{"formula": "Au3TlS2", "sg": "R-3m", "xc": "HSE", "calculated least direct gap [eV]": 1.91}